Calculated properties

Q: What does DFT (r2SCAN) give for Mg2RuH4 (Cmcm)?
A: The density is 3.66 g cm⁻³, the formation energy ΔEcp relative to the most competing phases is -35 meV/atom and the cohesive energy is 3.12 eV atom⁻¹.